Simulation summary

We ran r2SCAN meta-GGA on SrLaY2Co (space group P4/mmm) and found that its G-modulus is 22.8 GPa, its Young's modulus of elasticity is 56.4 GPa, its Poisson's ratio σ is 0.24, its D_calc is 4.61 g cm⁻³, its K is 35.6 GPa and its universal anisotropy index (5G_V/GR + KV/KR − 6) is 0.08.

When CH3Cl (space group Cmc21) is calculated with r²SCAN+rVV10, the G-modulus is 6.3 GPa, the Young's modulus of elasticity is 15.6 GPa, the Poisson's ratio σ is 0.25, the D_calc is 1.50 g cm⁻³, the K is 10.3 GPa and the universal anisotropy index (5G_V/GR + KV/KR − 6) is 0.98.

When Bi3ZnZr5 (space group P63/mcm) is calculated with r2SCAN meta-GGA, the G-modulus is 64.7 GPa, the Young's modulus of elasticity is 162 GPa, the Poisson's ratio σ is 0.25, the D_calc is 9.58 g cm⁻³, the K is 109 GPa and the universal anisotropy index (5G_V/GR + KV/KR − 6) is 0.09.

When Pt2BaGe2 (space group C2/m) is calculated with r2SCAN meta-GGA, the G-modulus is 26.2 GPa, the Young's modulus of elasticity is 69.1 GPa, the Poisson's ratio σ is 0.32, the D_calc is 9.64 g cm⁻³, the K is 58.0 GPa and the universal anisotropy index (5G_V/GR + KV/KR − 6) is 3.4.

We ran r2SCAN meta-GGA on Y3AgO6 (space group P-1) and found that its G-modulus is 68.1 GPa, its Young's modulus of elasticity is 177 GPa, its Poisson's ratio σ is 0.30, its D_calc is 5.79 g cm⁻³, its K is 145 GPa and its universal anisotropy index (5G_V/GR + KV/KR − 6) is 0.62.

When Ba2S (space group P4/nmm) is calculated with r²SCAN+rVV10, the G-modulus is 14.3 GPa, the Young's modulus of elasticity is 35.4 GPa, the Poisson's ratio σ is 0.24, the D_calc is 3.92 g cm⁻³, the K is 21.8 GPa and the universal anisotropy index (5G_V/GR + KV/KR − 6) is 0.36.

When Ir4Ba3Ge16 (space group I4/mmm) is calculated with r2SCAN meta-GGA, the G-modulus is 30.1 GPa, the Young's modulus of elasticity is 81.5 GPa, the Poisson's ratio σ is 0.35, the D_calc is 8.09 g cm⁻³, the K is 92.3 GPa and the universal anisotropy index (5G_V/GR + KV/KR − 6) is 0.35.

When Mn3MoV2B4 (space group Amm2) is calculated with r2SCAN meta-GGA, the G-modulus is 190 GPa, the Young's modulus of elasticity is 446 GPa, the Poisson's ratio σ is 0.18, the D_calc is 6.93 g cm⁻³, the K is 229 GPa and the universal anisotropy index (5G_V/GR + KV/KR − 6) is 0.19.